Calculated properties

- tetragonal Sr6PbFe4O10Br4Cl2 (P-4m2, no. 115): r2SCAN+U energy of formation -2.30 eV per atom
- β-BiB3O6, no spin: r2SCAN energy of formation -2.19 eV per atom
- N-Nb2O5: HSE06 energy of formation -2.75 eV per atom [experiment: Nb2O5 (phase not stated): formation enthalpy -1905 kJ/mol (298 K)]
- triclinic Y7ZrW4N16 (P-1, no. 2): r2SCAN energy of formation -1.47 eV per atom
- tetragonal ZnB2Se4 (I-42m, no. 121): r2SCAN+rVV10 energy of formation -0.24 eV per atom
- cubic Sr3LaBi3 (P2_13, no. 198): r2SCAN+rVV10 energy of formation -1.20 eV per atom
- tetragonal Mg2SnGeP4 (I-4, no. 82): r2SCAN energy of formation -0.40 eV per atom
- rhombohedral Sn3Sb2Te2 (R-3m, no. 166): vdW-DF3-opt2 energy of formation -0.08 eV per atom
- cubic K6Cd3V4S16 (I-43d, no. 220): r2SCAN energy of formation -1.13 eV per atom
- TlLa2VMo2O12 (C2/c): PBEsol energy of formation -2.52 eV per atom
- Lu2Be2CoAlO8 (P21/c): r2SCAN energy of formation -3.04 eV per atom
- orthorhombic Co2NiGaSn2 (Cmmm, no. 65): r2SCAN energy of formation -0.07 eV per atom
- monoclinic Cu3Ta7O19 (P2_1/m, no. 11): r2SCAN+U energy of formation -2.78 eV per atom
- orthorhombic AcTaO4 (Pnma, no. 62): r2SCAN energy of formation -3.52 eV per atom
- orthorhombic YPt (Cmcm, no. 63): r2SCAN energy of formation -1.34 eV per atom [experiment: YPt (phase not stated): formation enthalpy -208 kJ/mol (298 K, high temperature calorimetry)]
- tetragonal ZnSnP2 (P-4m2, no. 115): r2SCAN energy of formation -0.27 eV per atom [experiment: ZnSnP2 (I-42d): formation enthalpy -86.6 kJ/mol]